{"formula": "platinum(IV) selenide (PtSe₂)", "case": "sheet, strained +3% along both in-plane axes", "xc": "PBE", "lowest zone-center optical phonon frequency (negative if imaginary) [1/cm]": 162.2}
{"formula": "tetragonal germanium(IV) oxide", "case": "-1% uniaxial deformation along [001]", "xc": "rigid-ion Morse (force field)", "lowest zone-center optical phonon frequency (negative if imaginary) [1/cm]": 223.7}